DFT results

We ran HSEsol on SnW₂O₈ in P3̄m1 and found that its theoretical band-gap energy is 5.6 eV.

When Mn₃Cu₂Cd₃ in Immm is calculated with DFT-r2SCAN, the D_calc is 7.975 g/cm^3, the mean nearest-neighbor separation is 2.721 angstrom, the cell length a is 4.164 angstrom, the lattice constant b is 4.202 angstrom and the avg. NN distance at the Cd site (12 neighbors) is 2.891 angstrom.

We ran SCAN on Na₂H₄InO₄Cl in P4/nmm and found that its theoretical band-gap energy is 4.0 eV.

When AuAg₈ in I4/mmm (+1.5% isotropic strain within the (001) plane) is calculated with OFR2, the density of states within about 0.2 eV of the Fermi energy is 0.264 states/eV per atom.